Calculated properties

tetragonal In₈N₃As₅ (space group I4̄m2), Ge-on-As substitution (site 1 of 2), 1 in 10; HSE06 hybrid DFT; mean density of states in a window of roughly ±0.4 eV centred on E_F: 0.121 states/eV per atom
PbSe2 (space group I4/mcm), Ti substituting for Pb, 1 in 8; DFT (PBEsol); energy of substitution: -0.88 eV
tetragonal ZrAg₅ (space group P4/mmm), Cu-on-Ag substitution (site 3 of 3), 1 in 20; HSE06 hybrid DFT; energy of substitution: 0.16 eV
monoclinic Au₆Ag₅Ge (010) surface (space group C2/m), 13.0 Å film; r2SCAN meta-GGA; surface energy per unit area: 1.01 J/m²